## Ta(NtBu)(NEt2)3 adsorbed on bare In0.5Ga0.5As(110), coverage 0.51 per nm², intact
rev-vdW-DF2//r2SCAN+rVV10 results
remark: the same calculation in r2SCAN+rVV10 missed its lab check; the alloy is an ordered stand-in
adsorption energy (negative if bound): -1.08 eV

## NH2 + H on Si(100)-(2×1), one each per dimer, NH2 same-side along the row, recoil ejection of H from the surface, kick along the outward normal to the H atom, which has 1 H-Si bond to the surface and lies 0.89 Å below the highest atom, 1.18 nm² cell at 0 K
DFT (r2SCAN) results
remark: Bader's method divides the host's own bonds unreliably
mean partial charge from Bader analysis on the silicon attached to it before momentum transfer: 0.56 e

## solid Cr(C11H14)(CO)3 (C11H14 has SMILES CC1Cc2ccccc2C1C), molecular crystal, space group P212121, 4 formula units per primitive cell
r2SCAN+rVV10//rev-vdW-DF2 results
remark: the same calculation in rev-vdW-DF2 missed its lab check on differences between like compounds; melting and decomposition are ignored
log₁₀[p_vap(25 °C)/Pa]: -3.1
log₁₀[p_vap(50 °C)/Pa]: -1.6
log₁₀[p_vap(100 °C)/Pa]: 0.9
log₁₀[p_vap(150 °C)/Pa]: 2.7
temperature at which the vapour pressure of the solid reaches 1 Torr: 406 K

## titanium monosilicide [Pnma, No. 62], Mg diffusing by the vacancy mechanism, on Si's site, paired with a vacancy of Si, axes b < c < a, rich limits set by the pure elements or spontaneous vacancies, ignoring other compounds
optB86b-vdW on r2SCAN geometries results
remark: the same calculation in r2SCAN missed its lab check; an upper bound; diffusion in real samples may be far faster
diffusion activation energy at the equilibrium vacancy concentration under Ti-rich conditions: 3.99 eV
diffusion activation energy at the equilibrium vacancy concentration under Si-rich conditions: 5.54 eV

## aqueous reaction H2O2 + H16GeOSi9 (SMILES [OH][Ge]12[SiH2][SiH]3[SiH2][SiH]([SiH2][SiH]([SiH2]3)[SiH2]1)[SiH2]2) → H2O + H16GeO2Si9 (SMILES [OH][Ge]12[O][SiH2][SiH]3[SiH2][SiH]([SiH2][SiH]([SiH2]3)[SiH2]1)[SiH2]2), undissociated molecules at 1 mol/L in pure water, no explicit solvent
ωB97M-V/SMD//B3LYP-D4 results
remark: checked against only a few measurements
free energy of reaction ΔG_r (T = 25 °C): -422.3 kJ/mol
ΔE_elec of reaction: -437.0 kJ/mol

## a-Si3N4 (NH2 areal density = 4.3 nm⁻², NH areal density = 4.3 nm⁻²), etch step (*N)3SiF + HF(g) + HF(g) → (*N)2SiF2 + *NH + HF(g) (HF breaking the Si-N back bond, with a second HF as the proton's relay), at the Si that starts bonded to F at 1.60, N at 1.73, N at 1.76 and N at 1.78 Å, whose 1.78 Å bond breaks, 1.16 nm² cell
transition-state theory on r2SCAN+rVV10 results
remark: this method missed its lab check on barriers; a higher saddle may lie on the way; a proton is already shared or passed in the adsorbed state; its edge-sharing tetrahedra may be unusually reactive; one patch of a glass that a learned potential made; one site of one small amorphous model; the surface is metastable, as it has a lower form
log₁₀[k(25 °C)/s⁻¹] for reaction from the adsorbed complex: -0.2
log₁₀[k(250 °C)/s⁻¹] for reaction from the adsorbed complex: 5.3
log₁₀[k(600 °C)/s⁻¹] for reaction from the adsorbed complex: 8.3

## gaseous HfCpMe3, name: (cyclopentadienyl)trimethylhafnium
G0W0@ωB97X-D3(BJ)//ωB97X-D3(BJ) results
remark: not checked against measurements
binding energy of occupied level 13, counted from the highest, with levels of like energy grouped: 27.3 eV

## the gas-phase abstraction Si(OCH3)4 + OH → Si(OCH2)(OCH3)3 + H2O
transition-state theory with Eckart tunneling on ωB97M-V//ωB97X-D3(BJ) results
remark: overstated, as the saddle lies below the reactants
log₁₀[k_∞(100 °C)/(cm³ molec⁻¹ s⁻¹)]: -11.4
log₁₀[k_∞(200 °C)/(cm³ molec⁻¹ s⁻¹)]: -11.6
log₁₀[k_∞(300 °C)/(cm³ molec⁻¹ s⁻¹)]: -11.8
log₁₀[k_∞(400 °C)/(cm³ molec⁻¹ s⁻¹)]: -11.8

## amorphous phase of In-Ga-Zn-O with 10:1:1 cation stoichiometry, Zn atom (neighbours O at 1.89, 1.95, 1.96 and 1.96 Å; nearest metal In at 2.91 Å), defect-free, quenched sample 6
DFT (r2SCAN) results
remark: not checked against measurements; a learned potential made the glass
initial-state Zn 1s core-level shift (CLS) from the mean Zn binding energy in the defect-free film: -0.51 eV

## amorphous phase of In-Ga-Zn-O with 1:1:2 cation stoichiometry, O atom (bonded to 2 In and 2 Zn; 2.94 Å from the defect) at interstitial H (charge -1; as H on metal; nearest metals Zn at 1.6 Å, Ga at 1.7 Å, Ga at 3.5 Å, In at 3.5 Å and In at 3.6 Å)
DFT (r2SCAN) results
remark: such values missed their lab check; a learned potential made the glass; usually not the lowest form at this charge
¹⁷O quadrupolar coupling constant C_Q: 1.58 MHz
asymmetry parameter η of the electric field gradient tensor: 0.77

## heavily tantalum-doped β-Ga2O3 (C2/m) with dopants occupying 8.33% of the gallium sites (3.2×10²¹ atoms/cm³), periodic array of neutral dopants, site beside 6 O, at the undoped r2SCAN lattice, site symmetry m, no spin-orbit coupling
LAK on r2SCAN geometries results
remark: not checked against measurements; dopant states pin the Fermi level, so the carrier count is an estimate
mean energy of the third-lowest majority-spin Ta d conduction-band level relative to the VBM: 5.47 eV
bottom of the third-lowest majority-spin Ta d level in the conduction band (above the valence band edge): 5.42 eV
top of the third-lowest majority-spin Ta d level in the conduction band (above the valence band edge): 5.62 eV
occupancy of the third-lowest spin-majority Ta-derived d level within the CB: 0.0 %
share on Ta of the third-lowest majority-spin Ta d level in the conduction band: 73 %

## polar orthorhombic zirconium dioxide, Si_i, with the pure elements as reservoirs
hybrid DFT (HSE06) results
remark: a lower state may be missing; not checked against measurements
ΔH_f (E_F = E_VBM + E_g/2): 0.14 eV

## GaAs (space group F-43m) doped with 6.9×10²⁰ cm⁻³ Sn occupying 3.12% of the As sublattice, periodic array of neutral dopants, at the undoped r2SCAN lattice, no spin-orbit coupling
DFT (r2SCAN) results
remark: the same calculation in HSE06 missed its lab check
Burstein–Moss shift of the undoped host at the same hole concentration in the rigid-band approximation: 0.417 eV
rigid-band m*_opt of the dopant-free host at matched hole concentration: 0.409 m_0
unscreened intraband plasma energy ħω_p of the dopant-free host with the Fermi level rigidly shifted to the same hole density: 1.52 eV

## diffusion of the interstitial H in bulk NiAl
RPBE+D4 results
remark: the same calculation in r2SCAN missed its lab check
migration energy (E_m): 0.54 eV

## one Br atom on free-standing graphene with a divacancy whose 4 rim atoms are replaced by N and O in turn, where it lands
rev-vdW-DF2 on r2SCAN+rVV10 geometries results
net spin moment: 0.82 μB

## GeO2/Ge(001) interface, Ge atom (bonded to 1 O at 1.79 Å and 3 Ge at 2.44 to 2.67 Å; 1.6 Å from the defect's centre; 1.5 Å into the Ge from the interface) at an O vacancy (charge 0; 0.9 Å into the Ge from the interface) in a stack
PBEsol ΔSCF on HSE06 geometries results
remark: atoms' shifts narrowly missed their lab check; one small model of the interface
Ge 2p CLS vs. the average BE inside defect-free Ge: 0.36 eV
initial-state contribution to the Ge 2p core-level shift relative to the mean line position inside the defect-free Ge: 0.16 eV
final-state relaxation part of the Ge 2p chemical shift vs. the average line inside defect-free germanium: 0.20 eV

## corundum (aluminum oxide), (C_O–V_O) defect complex, net spin 1 μB at charge -1 and 0 μB at charge -2, in a metastable form at charge -1
HISS results
remark: such values missed their lab check
Franck–Condon relaxation energy in charge state -1 after a vertical transition from charge state -2: 1.41 eV
S (q = -1, from the q = -2 geometry): 22
accepting-mode phonon energy ħΩ for charge state -1, along the -1/-2 configuration coordinate: 54 meV
Franck–Condon relaxation energy in charge state -2 after a vertical transition from charge state -1: 1.50 eV
S (q = -2, from the q = -1 geometry): 23
accepting-mode phonon energy ħΩ for charge state -2, along the -1/-2 configuration coordinate: 58 meV

## monoclinic HfO2 [P21/c], Ta on Hf's site next to interstitial H, charge +1, spin 1/2, about C1 symmetry, nucleus: Hf with 7 O at 2.04 to 2.24 Å, 3.41 Å from the atom with the most spin
r2SCAN on HSE06 geometries results
remark: this charge is never the stable one
local spin population from Voronoi analysis: 0.005 electrons

## bare Cu(111), ordered monolayer of the carboxylic acid C8H8O2 (R-COOH → RCOO* + ½ H2, R = benzyl)
rev-vdW-DF2 results
remark: not checked against measurements; a small difference, which magnifies errors
ΔE_rxn per additional molecule for a coverage change from 3.64 to 4.55 nm⁻² (exothermic if negative): -1.2 eV
ΔE_rxn per additional molecule for a coverage change from 4.55 to 5.21 nm⁻² (exothermic if negative): 1.8 eV

## yttrium interstitial in amorphous Ta2O5, Fermi level at mid-gap
DFT (r2SCAN) results
remark: not checked against measurements; a learned potential made the glass
stable charge state q: 3 e

## C on Si's site near the interface of Al2O3 on 4H-SiC(0001), 3.4 Å into the 4H-SiC from interface 1, the Si face, (0001), of 4H-SiC against Al2O3, at a site bonded to 4 C, Fermi level at the VBM of 4H-SiC, against graphite and Si
DFT (r2SCAN) results
remark: one site in one model; not checked against measurements
E_form(q = +1): 4.49 eV
E_form(q = 0): 3.99 eV
E_form(q = -1): 7.02 eV
E_form(q = -2): 9.80 eV

## amorphous GeS2, reaction S-S + CH3OH → S-OCH3 + H-S of one molecule with one S-S bond, at one 2.06 Å bond picked for a low product, with the attacked S bonded to 1 S and 1 Ge, and the leaving S to 1 S and 1 Ge at an angle of 95° to the bond
r2SCAN on r2SCAN+rVV10 geometries results
remark: not checked against measurements; a learned potential made the glass
E(pre-reaction complex) − E(empty glass) − E(free molecule): -0.07 eV

## a single Sn adatom on Pt(111)
r2SCAN+rVV10 results
remark: this method missed its lab check on metal adatoms; the program warned about an electronic state
E_b of the adatom relative to the free atom (negative = bound): -5.444 eV

## wurtzite GaN [P63mc], Mn on Ga's site next to S on N's site, charge +1, spin 2, about Cs symmetry, nucleus: Mn with 3 N at 1.90 to 1.97 Å and 1 S at 2.34 Å, part of the defect and with the most spin
r2SCAN on HSE06 geometries results
remark: not checked against measurements
⁵⁵Mn quadrupole coupling constant C_Q: -35.8 MHz